First-principles data

formula & case & method & remark & result \\
\hline
subsurface interstitial H under the Al/Ni-terminated NiAl(110) surface & 1.4 H atoms/nm², most stable site up to 2.15 Å deep & RPBE on rescaled rev-vdW-DF2 geometries & the same calculation in rev-vdW-DF2 missed its lab check on pure metals & hydrogen absorption energy E_abs referenced to gas-phase 1/2 H2 (negative values are exothermic) 0.71 eV; ΔE relative to on-surface H 0.92 eV \\
interstitial O atom just below the stepped (10-15) surface of ruthenium & 1.0 O nm⁻², minimum-energy site for 2.15 Å ≤ depth ≤ 4.3 Å & r2SCAN+rVV10 on rescaled rev-vdW-DF2 geometries & the same calculation in rev-vdW-DF2 missed its lab check on pure metals & O incorporation energy referenced to gaseous H2O minus H2 (negative means exothermic) 3.22 eV; ΔE relative to on-surface O 4.12 eV \\
subsurface interstitial Si under the Al-terminated θ-CuAl2(001) surface & 1.4 Si atoms/nm², most stable site 2.15 to 4.3 Å deep & rev-vdW-DF2 & this method missed its lab check on pure metals; a whole plane shifted sideways, so it may depend on the slab's size; metastable, as a structure with a displaced host atom lies lower & absorption energy (Si taken from solid Si, negative if exothermic) 1.96 eV; ΔE relative to on-surface Si 1.92 eV \\
phosphorus interstitial in the subsurface region of Al3Ta(110) (Al-terminated) & 1.4 P nm⁻², minimum-energy site for 2.15 Å ≤ depth ≤ 5 Å & BEEF-vdW on rescaled rev-vdW-DF2 geometries & the same calculation in rev-vdW-DF2 missed its lab check on pure metals; metastable, as a structure with a displaced host atom lies over 1 eV lower & E_abs = E(host + P) − E(host) − [E(PH3, gas) − 3/2 E(H2, gas)] 3.70 eV; ΔE relative to on-surface P 4.54 eV \\
interstitial P atom beneath the C54-TiSi2(111) surface with Si termination & axes a < b < c, 1.5 P atoms/nm², most stable site up to 2.15 Å deep & r2SCAN+rVV10 on rescaled rev-vdW-DF2 geometries & the same calculation in rev-vdW-DF2 missed its lab check on pure metals; the clean surface is partly reconstructed; a host atom moved far off its site; metastable, as a structure with a displaced host atom lies over 1 eV lower & E_abs = E(host + P) − E(host) − [E(PH3, gas) − 3/2 E(H2, gas)] 1.56 eV; ΔE relative to on-surface P 2.32 eV \\
subsurface interstitial N under the Si-terminated MnP-type RhSi(011) surface & axes b < a < c, 1.3 N atoms/nm², most stable site up to 2.15 Å deep & RPBE on rescaled rev-vdW-DF2 geometries & the same calculation in rev-vdW-DF2 missed its lab check on pure metals & E_abs = E(host + N) − E(host) − [E(NH3, gas) − 3/2 E(H2, gas)] 3.00 eV; ΔE relative to on-surface N 1.14 eV \\
subsurface interstitial B under the Si-terminated tetragonal MoSi2(112) surface & 1.2 B atoms/nm², most stable site 2.15 to 4.3 Å deep & rev-vdW-DF2 & this method missed its lab check on pure metals & E_abs = E(host + B) − E(host) − [E(BH3, gas) − 3/2 E(H2, gas)] -0.34 eV; ΔE relative to on-surface B -0.47 eV \\
subsurface interstitial Cl under the Si-terminated tetragonal WSi2(112) surface & 1.2 Cl atoms/nm², most stable site 2.15 to 4.3 Å deep & rev-vdW-DF2 & this method missed its lab check on pure metals; metastable, as a structure with a displaced host atom lies lower & energy change on inserting one Cl atom into the solid from gaseous HCl with evolution of ½ H2 gas (negative if energy is released) 7.83 eV; ΔE relative to on-surface Cl 9.40 eV \\
subsurface interstitial N under the stepped Mo(321) surface & 1.8 N atoms/nm², most stable site up to 2.15 Å deep & rev-vdW-DF2 & this method missed its lab check on pure metals & E_abs = E(host + N) − E(host) − [E(NH3, gas) − 3/2 E(H2, gas)] 0.69 eV; ΔE relative to on-surface N 1.49 eV \\
subsurface interstitial O under the Ni/Si-terminated NiSi(111) surface & axes b < a < c, 1.3 O atoms/nm², most stable site up to 2.15 Å deep & RPBE on rescaled rev-vdW-DF2 geometries & the same calculation in rev-vdW-DF2 missed its lab check on pure metals; a host atom moved far off its site; metastable, as a structure with a displaced host atom lies over 1 eV lower & O incorporation energy referenced to gaseous H2O minus H2 (negative means exothermic) 2.54 eV; ΔE relative to on-surface O 3.54 eV \\
subsurface B_i beneath Al/Sc-terminated Al3Sc(111) & 1.1 B nm⁻², minimum-energy site for 2.15 Å ≤ depth ≤ 4.3 Å & rev-vdW-DF2 & this method missed its lab check on pure metals; a host atom moved far off its site & E_abs = E(host + B) − E(host) − [E(BH3, gas) − 3/2 E(H2, gas)] 0.05 eV; ΔE relative to on-surface B 0.41 eV \\
atomic hydrogen incorporated interstitially just below the (111)-oriented Al surface & 2.0 H nm⁻², minimum-energy site for 2.15 Å ≤ depth ≤ 4.3 Å & rev-vdW-DF2 & this method missed its lab check on pure metals & hydrogen absorption energy E_abs referenced to gas-phase 1/2 H2 (negative values are exothermic) 0.57 eV; ΔE relative to on-surface H 0.34 eV \\
atomic hydrogen incorporated interstitially just below the (100)-oriented Pd surface & H coverage of 1.6 atoms/nm², most favorable site at most 2.15 Å beneath the surface & RPBE on rescaled rev-vdW-DF2 geometries & the same calculation in rev-vdW-DF2 missed its lab check on pure metals & hydrogen absorption energy E_abs referenced to gas-phase 1/2 H2 (negative values are exothermic) -0.03 eV; ΔE relative to on-surface H 0.28 eV \\
subsurface B_i beneath Co/Si-terminated CoSi(100) & B coverage of 1.3 atoms/nm², most favorable site at most 2.15 Å beneath the surface & RPBE on rescaled rev-vdW-DF2 geometries & the same calculation in rev-vdW-DF2 missed its lab check on pure metals; the clean slab may be magnetic; a host atom moved far off its site; metastable, as a structure with a displaced host atom lies lower & E_abs = E(host + B) − E(host) − [E(BH3, gas) − 3/2 E(H2, gas)] 0.62 eV \\
subsurface C_i beneath Al/Rh-terminated RhAl(110) & C coverage of 1.3 atoms/nm², most favorable site at most 2.15 Å beneath the surface & RPBE on rescaled rev-vdW-DF2 geometries & the same calculation in rev-vdW-DF2 missed its lab check on pure metals & C incorporation energy referenced to gaseous CH4 minus 2 H2 (negative means exothermic) 4.24 eV; ΔE relative to on-surface C 0.94 eV \\
atomic chlorine incorporated interstitially just below the (111)-oriented Cu surface & 2.0 Cl nm⁻², minimum-energy site for 2.15 Å ≤ depth ≤ 4.3 Å & BEEF-vdW on rescaled rev-vdW-DF2 geometries & the same calculation in rev-vdW-DF2 missed its lab check on pure metals; a whole plane shifted sideways, so it may depend on the slab's size; metastable, as a structure with a displaced host atom lies lower & energy change on inserting one Cl atom into the solid from gaseous HCl with evolution of ½ H2 gas (negative if energy is released) 3.46 eV; ΔE relative to on-surface Cl 4.45 eV \\